DFT results

With MACE-MPA-0 (machine-learned potential), we obtain for PdNi2B (Cmcm, no. 63) (-0.5% (001) biaxial strain) a strain energy Es of 0.418 meV/atom and a ⟨σ∥⟩ (tension positive) of -1.266 GPa. Calculations on Mg3Y3Hg3TlIn2 (Imm2, no. 44) (+1.5% shear, axes [010] and [001]) with MACE-MPA-0 (machine-learned potential) yield a strain energy Es of 0.356 meV/atom and a shearing stress (τ) of 0.318 GPa. Calculations on 87R-SiC (+2.4% equibiaxial strain in (11-20), other strain components zero) with Tersoff (force field) yield a strain energy Es of 20.49 meV/atom and a ⟨σ∥⟩ (tension positive) of 12.88 GPa. With SevenNet-l3i5 (machine-learned potential), we obtain for YNiIn (P-62m, no. 189) (+1% (10-10) biaxial strain) a strain energy Es of 1.055 meV/atom and a ⟨σ∥⟩ (tension positive) of 0.818 GPa.